Calculated properties

[hybrid DFT (HSE06)] SnGe₃ (No. 25), (110) facet, H-terminated 3.5 Å slab: conduction band minimum below the vacuum level = 2.85 eV
[DFT (PBEsol)] CaMgCu (No. 129), (100) facet, t_film = 4.2 Å: WF = 2.76 eV
[AM05] L10 NbIr, Pd-on-Ir substitution, 1-in-16 replacement (remark: doubtful: it includes the strain energy of another functional's geometry): substitution energy = 0.29 eV
[DFT (PBEsol)] Hf₃ZrNi₄Ga₂Bi₂ (No. 5): m_e* = 0.52 m₀
[DFT (LDA)] TaPd (No. 123), (110) facet, t_film = 5.9 Å: WF = 4.64 eV
[DFT (r2SCAN)] HfWTi2O8 (Cmmm): computed bandgap = 0.00 eV
[DFT (r2SCAN)] zinc-blende ZnS (No. 216), Nb-on-Zn substitution, 1-in-16 replacement: computed maximum gap around the Fermi energy = 2.053 eV, computed gap between the highest occupied and lowest unoccupied levels = 0.000 eV; vs measured: undoped ZnS (sphalerite, F-43m): band gap 3.6 eV (at Γ)
[DFT (r2SCAN)] V₅Mo (No. 65), (100) facet, t_film = 6.3 Å: mean NN distance = 2.532 Å, distance between the top and bottom atomic planes of the slab = 4.402 Å, smallest interatomic separation = 2.508 Å
[HISS+SOC] LaYSc2O6 (Pmn21), (010) surface, 11.5 Å film (remark: doubtful: it includes the strain energy of another functional's geometry): surface energy = 1.34 J m⁻²
[HLE17] Sr₂Ta₅O₉ (No. 123): density of states N(E) averaged over approximately E_F ± 0.4 eV = 0.191 states/eV per atom
[r²SCAN+SOC] Ni6SiSb (P4/mmm), Bi substituting for Si, 1 in 4: density of states N(E) averaged over approximately E_F ± 0.4 eV = 0.671 states/eV per atom
[DFT (PBEsol)] CrMn2Si (P4/mmm), (110) surface, 3.9 Å film (remark: doubtful): mean NN distance = 2.351 Å, distance between the top and bottom atomic planes of the slab = 2.636 Å, smallest interatomic separation = 2.326 Å
[DFT (r2SCAN)] corundum-type divanadium trioxide, N-on-O substitution, 1-in-24 replacement: substitution energy = 2.83 eV
[DFT (PBEsol)] Cs4ClI3 (Cmmm), neutral Cl interstitial, 32-atom cell: total spin moment m_s of the cell = 1 μ_B, maximum spin magnetic moment on a single atom = 0.385 μ_B
[PET-OMAD-S (machine-learned potential)] LaSc₂Ga₂ (No. 139): formation energy per atom = -0.44 eV atom⁻¹
[DFT (PBEsol)] Y₂ZrRh₃ (No. 164), (101̄0) facet, t_film = 16.3 Å: density of states N(E) averaged over approximately E_F ± 0.2 eV = 0.544 states/eV per atom